First-principles data

| Formula | Symmetry | Functional | K0 [GPa] |
|---|---|---|---|
| Cr2Au2C | P-3m1 | r2SCAN | 143 |
| Mg3RuO6 | R-3 | r2SCAN | 143 |
| YPaOs | Pnma | r2SCAN | 107 |
| Sc2O2(SeO3) | P21/c | r²SCAN+rVV10 | 96 |